Calculated properties

Crystal  Symmetry  Theory  Remark  Result
Au2HgCl2Br2  C2  PBEsol  -  electron effective mass m* 0.42 m_0
CaBaLi2Sb2  P-3m1  PBEsol  doubtful: the gap is so narrow that the bands may be inverted  hole conductivity effective mass (directional harmonic mean) 0.154 m_0